DFT results

We ran r²SCAN + Boltzmann transport with a constant mean free path on CsAuCl3 in Pm-3m (r2SCAN structure) (remark: this method missed its lab check; without dispersion, so weakly bound layers or chains may lie too far apart) and found that its apparent carrier concentration from the magnitude of the mean Hall coefficient at 295 K is 1.26 ×10²² cm⁻³ and its Hall-effect mobility at 295 K per nm of carrier mean free path is 1.63 cm²/Vs.
We ran PBEsol ΔSCF on HSE06 geometries on an O atom (bonded to 1 Si at 1.61 Å, 1 In at 2.02 Å and 1 Zn at 2.30 Å; 2.6 Å from the defect's centre; 0.5 Å into the amorphous SiO2 from the interface) at an O vacancy with added F (charge +1; 2.1 Å into the amorphous SiO2 from the interface) in a stack of SiO2 on InGaZnO4 (both amorphous) (remark: atoms' shifts narrowly missed their lab check; one small model of the interface; includes a wider rearrangement of the stack; atoms move off their sites) and found that its O 1s core-level shift relative to the same atom in the defect-free structure is 1.08 eV, its initial-state component of the O 1s CLS vs. the same atom in the defect-free cell is 1.32 eV and its final-state (screening) contribution to the O 1s binding energy shift relative to the same atom in the defect-free structure is -0.24 eV.
When gaseous RuI2 is calculated with PBE0-D3(BJ) (remark: spin-orbit coupling is treated only roughly), the d_Ru-I (central atom-ligand bond) is 2.556 Å, the IAO atomic charge at the Ru centre is 0.75 e and the Bader charge of the central Ru atom is 0.74 e.
When the Si vacancy (VSi) in 4H-silicon carbide (Si(k) site, total magnetization 2 μ_B (q = -2) and 1 μ_B (q = -3)) is calculated with HSE06 (remark: the carrier changes its orbital on the way; from an extrapolated curve; such barriers missed their lab check, and real ones can be far lower), the classical electron trapping barrier from configuration-coordinate potential energy curves, defect charge -2 before capture is 0.01 eV.
When gaseous IrClBr⁺ (quintet, cation of: bromochloroiridium) is calculated with r²SCAN-D4//ωB97X-D3(BJ) (remark: the singlet is spin-contaminated, so the true gap may differ much; a ground state's spin is unsure), the electronic energy of the S = 0 state relative to the S = 2 state is 0.39 eV.
We ran PBE0-D3(BJ) on the gas-phase reaction cyclo[CH(SiI3)CHCHCHCH] → cyclo[C(SiI2)CHCHCHCH] + HI (remark: not checked against measurements) and found that its reaction enthalpy at 298 K is 264.7 kJ mol⁻¹ and its ΔS_rxn (298 K, 1 bar) is 157 J/(mol K).
When the ledge along [1-10] on the (110)-oriented surface of cubic silver (Ag) in Fm-3m, No. 225 (one atomic layer in height, derived from (7 7 -1) without reconstruction, steps separated by terraces of width 14.2 Å) is calculated with r²SCAN+rVV10 on rescaled PBEsol geometries (remark: this method missed its lab check; not converged with the slab's thickness or the k-mesh), the formation energy per step-edge period is 1 meV and the step formation energy β per unit length is 0.3 meV/Å.
When germanium dangling bond with two Ge neighbors and one O neighbor, near the interface between Ge(001) and SiO2 (0.6 Å into the Ge from interface 1, total charge 0, reaction: Ge-H → bare Ge + H in a nearby bond) is calculated with HISS + transition-state theory with a kT/h prefactor (remark: one path at one site in one model; not checked against measurements), the log10 of the ZPE-corrected forward rate constant in s⁻¹ at 125 °C is -14.2, the log10 of the ZPE-corrected forward rate constant in s⁻¹ at 400 °C is -2.9, the log10 of the reverse-reaction rate per second with zero-point vibrational energy correction, 125 °C is 4.9 and the log10 of the reverse-reaction rate per second with zero-point vibrational energy correction, 400 °C is 8.4.
When a free pair of neutral iron and tantalum atoms (lowest electronic state found, interaction energy divided by the bare nuclear Coulomb repulsion) is calculated with scalar-relativistic r²SCAN (remark: not checked against measurements), the φ(r = 0.7 Å) is 0.0172, the φ(r = 0.8 Å) is 0.0108 and the φ(r = 0.9 Å) is 0.00686.
We ran r²SCAN+rVV10 on Ta 4-atom cluster supported on TiN(111) with a complete O layer occupying the next layer of N sites (most favorable lying-down configuration) (remark: an idealized termination; the flat form isn't level) and found that its closest Ta···Ta contact within the cluster is 2.46 Å, its shortest interatomic distance to O in the surface is 1.95 Å, its q_B(cluster) is 3.24 e, its net Hirshfeld spin moment of the cluster is 0.6 Bohr magnetons and its cluster/support interaction energy with the isolated cluster kept at its adsorbed geometry (positive for attraction) is 9.26 eV.
We ran RPBE//rev-vdW-DF2 on cubic cobalt mononitride (CoN) in F-43m, No. 216 (remark: not checked against measurements; has imaginary modes) and found that its Δ_fH at T = 298 K, harmonic, referenced to Co(s) + N2(g) at p(N2) = 1 bar is 0.273 eV per atom.
When a free-standing HfO2 slab (parent phase: tetragonal P42/nmc, orientation: (101), cation layers: 5) (indexing cell 3.6 Å × 3.6 Å × 5.2 Å, NH3 uptake of 3 per 45 Å² per side) is calculated with one-shot HSE06 on r²SCAN+rVV10 orbitals and geometries (remark: not checked against measurements; it may have no barrier to the lower form; sensitive to the arrangement of H; only metastable; the k-mesh can miss a band edge), the two-surface average ionization energy (IE) is 5.16 eV, the average electron affinity (EA) of the top and bottom surfaces is 0.69 eV and the calculated energy band gap (counting any surface states) is 4.46 eV.
We ran LAK on r²SCAN geometries on an In atom (with a share of the trapped electrons; neighbours O at 2.08, 2.20, 2.34 and 2.37 Å; nearest metal In at 2.94 Å; 1.63 Å from the defect) at an O vacancy (charge 0; the missing O was bonded to 3 In; nearest metals In at 1.6 Å, In at 2.0 Å, In at 2.2 Å, Ga at 3.0 Å and Zn at 3.2 Å) in amorphous In-Ga-Zn oxide (In:Ga:Zn = 4:2:3) (remark: such values missed their lab check, which had only other elements; a learned potential made the glass) and found that its ¹¹⁵In quadrupole coupling C_Q (eQV_zz/h) is -253 MHz and its EFG asymmetry parameter η is 0.46.
We ran ωB97M-V/SMD//B3LYP-D4 on the cleavage of the Sn–O bond by H3PO4 in water for the Sn(OH)3-OSn(OH)3 cluster model of SnO2 (3 additional explicit waters, etchant concentration 1 mol L⁻¹, via initial coordination of the entering ligand to the metal, not the lowest route located) (remark: this method missed its lab check; the metal has fewer neighbors than in many solids, so may react far more easily than its film; the metal may hold too few waters; ωB97M-V's barriers on metals are below measured ones; forms with a further bridge, which can be much lower, were left out) and found that its effective activation Gibbs energy at 25 °C (maximum rise above the lowest preceding minimum, reactants included) is 49.1 kJ mol⁻¹.
We ran RPBE//rev-vdW-DF2 on OSiO adsorbed on Ni/Si-terminated NiSi(111) (remark: the same calculation in rev-vdW-DF2 missed its lab check) and found that its energy of formation from H2O(g), SiH4(g) and H2(g) is -1.90 eV.
When an ordered monolayer of the silanetriol C2H8O3Si (O-H* + R-Si(OH)3 → O-Si(OH)2R* + H2O, R = ethyl) on α-quartz SiO2(0001) with 9.7 geminal silanols per nm² (4.87 molecules per nm², 1 per cell) is calculated with rev-vdW-DF2 (remark: this kind of calculation missed its lab check; the silanes aren't cross-linked), the molecular layer thickness, taken as the vertical distance from the uncoated surface's top atom to the layer's top atom, H not counted is 4.5 Å.
When the second transition state in the aqueous cleavage of the Ge-O bond of Ge(OH)3-OGeH3 (a cluster model of GeO2) by water (3 further explicit waters, in pure water, associative path; at this point: 2 H transfers) is calculated with B3LYP-D4/C-PCM, the d(Ge–O) for the bond to the leaving group is 1.816 Å and the magnitude of the imaginary frequency ν‡ is 652 cm⁻¹.
We ran RPBE on rescaled r²SCAN geometries on an isolated [100] nanowire with a diameter of 0.56 nm, made of cubic nickel monoaluminide (NiAl) in Pm-3m, No. 221 (6 atoms/cell, cell formula Al3Ni3, 300 K, I ∥ wire axis) (remark: not checked against measurements; functionals differ widely on its moments; its moments gain little, and may vanish with more k-points) and found that its ballistic-limit conductance (chemical potential shift Δμ = -0.2 eV) is 3.25 G₀, its ballistic-limit conductance (chemical potential shift Δμ = -0.1 eV) is 3.87 G₀, its ballistic-limit conductance (chemical potential shift Δμ = +0.1 eV) is 5.00 G₀ and its ballistic-limit conductance (chemical potential shift Δμ = +0.2 eV) is 5.16 G₀.
We ran HSE06 on r²SCAN geometries on an In atom (neighbours O at 2.08, 2.12, 2.14, 2.19 and 2.28 Å; nearest metal Zn at 3.06 Å; 5.3 Å from the defect) at an O vacancy (charge +1; the missing O was bonded to 2 In and 2 Zn; nearest metals In at 2.0 Å, Zn at 2.4 Å, In at 2.5 Å, Zn at 2.7 Å and Zn at 2.8 Å) in amorphous In-Zn oxide (In:Zn = 1:3) (remark: a learned potential made the glass; it may ionize in a larger cell; this form is never the stable one in HSE06) and found that its s-projected atomic spin population (PAW sphere) is 0.005 electrons, its p component of the local spin magnetization in the PAW sphere is 0.002 electrons and its on-site d spin population (PAW sphere) is 0.000 electrons.
We ran r²SCAN+rVV10 on the polar orthorhombic Pca2_1 phase of ZrO2 with 12.5% of its cations replaced by La clustered on neighbouring sites and 3.12% of its O sites vacant for charge compensation (unstrained Zr28La4O62 supercell) (remark: the polar phase is strongly distorted) and found that its cell volume per cation is 35.28 Å3 and its average polar anion displacement relative to the fluorite structure is 0.206 Å.
When the gas-phase dissociative electron attachment e⁻ + n-C6H14 → nBu⁻ + C2H5 (parent molecule: hexane) is calculated with PBE0-D3(BJ)//ωB97X-D3(BJ) (remark: not checked against measurements), the reaction threshold energy from thermochemistry at 0 K is 3.74 eV.
We ran B2GP-PLYP-D3(BJ)//ωB97X-D3(BJ) on gaseous BMe2(NSi2H6) (name: (disilylamino)dimethylborane) (remark: not checked against measurements; the ion is at best metastable) and found that its electron affinity E(optimized neutral) − E(optimized anion) is -0.85 eV and its anion VDE is 0.71 eV.
When scission of SiF2I2* into SiFI2* and F* on the (100) face of the δ phase of Ni2Si terminated by Ni (axes b < a < c) is calculated with harmonic transition-state theory on rev-vdW-DF2 (remark: this method missed its lab check on barriers; the path may rise further; only an estimate, as no saddle converged; further bonds break past the saddle), the lg(k_fwd/s⁻¹) at 200 °C is 9.8, the lg(k_fwd/s⁻¹) at 300 °C is 10.2, the lg(k_fwd/s⁻¹) at 400 °C is 10.5, the log10 of the reverse rate constant in s⁻¹ at 300 °C, per site at unit coverages is 3.5 and the log10 of the probability of reaction per surface impingement from the gas at 300 °C is 0.0.
We ran PBEsol on complex of one Si atom on an Nb site and one Nb vacancy in hexagonal niobium disilicide (NbSi2) in P6222, No. 180 (remark: not checked against measurements) and found that its association energy (Nb vacancy and Si on Nb's site, energy released on pairing) is 0.34 eV.
We ran r²SCAN + T-matrix and Boltzmann transport on Mo on Sn's site in rutile SnO2 in P42/mnm (charge +2, no free-carrier scattering, 1e20 defects/cm³, averaged over directions) (remark: this method missed its lab check on dopants that give free carriers; the defect's scattering is probably a little low; the change in the bonds probably reaches beyond the atoms calculated) and found that its phonon thermal conductivity k_ph at 300 K for a Casimir length of 20 nm is 9.94 W/mK, its phonon thermal conductivity k_ph at 300 K for a Casimir length of 100 nm is 17.4 W/mK and its phonon thermal conductivity k_ph at 300 K for a Casimir length of 1000 nm is 26.4 W/mK.
We ran LAK + defect scattering theory on a Sc-on-Al antisite (ScAl) in cubic intermetallic Al2Sc in Fd-3m, No. 227 (remark: not checked against measurements) and found that its specific residual resistivity (dilute limit) is 33.7 μΩ cm per at.%.
When gaseous CCl2Br2 (name: dibromodichloromethane) is calculated with r²SCAN-D4//ωB97X-D3(BJ) (remark: this method's mean absolute error is over its lab check's limit), the first vertical ionization energy is 10.05 eV.
We ran ωB97M-V/SMD//B3LYP-D4 on the intermediate in the aqueous cleavage of the Si-Si bond of Si(OH)3-SiH2CH3 (a cluster model of carbon-doped silicon) by OH⁻ (3 further explicit waters, etchant at 1 mol/L, associative path; at this point: adduct) and found that its WBI of the Si–Si bond to the leaving group is 0.86, its partial charge on the central Si from IAO population analysis is 1.50 e and its intrinsic atomic orbital (IAO) charge of the departing silicon is 0.50 e.
When the surface reaction cyclo[C(CH2CH3)CH2CH2CH2CH](ads) → cyclo[C(CH2CH3)CH2CH2CHCH](ads) + H(ads) on IrSi(011) (Si termination, b < a < c setting) is calculated with rev-vdW-DF2, the C-H bond length in the transition state (breaking bond) is 1.34 Å, the imaginary frequency of the transition state (magnitude, rigid slab) is 523 cm⁻¹, the total net Bader charge of the adsorbed species in the TS geometry is -0.16 e and the ZPE correction to E_a,fwd is -0.17 eV.
When gaseous AsO2Br (name: bromodioxoarsenic) is calculated with PBE0-D3(BJ)//ωB97X-D3(BJ) (remark: not checked against measurements), the first vertical ionization energy is 11.57 eV, the adiabatic IP is 11.15 eV, the electron affinity at the fixed neutral geometry is 1.59 eV, the electron affinity E(optimized neutral) − E(optimized anion) is 3.09 eV and the anion VDE is 4.07 eV.
We ran r²SCAN with semicore states on an O atom (bonded to 1 In, 1 Ga and 1 Zn at 1.81 to 2.14 Å) in amorphous InGaZnO4 of low density (5.24 g/cm³) (defect-free, quenched sample 7) (remark: such values missed their lab check; a learned potential made the glass) and found that its ¹⁷O QCC (C_Q) is 3.58 MHz.
We ran LDA on yttrium-doped wurtzite Al0.75Sc0.25N (16.7% of cation sites) ((0001) thin film under +3% biaxial strain, one quasirandom Al28Sc12Y8N48 supercell, monodomain state) (remark: not checked against measurements) and found that its e33 is 4.12 C/m², its e31 is -0.86 C/m², its e15 is -0.13 C/m² and its effective piezoelectric stress coefficient e31,f of a clamped film is -5.16 C/m².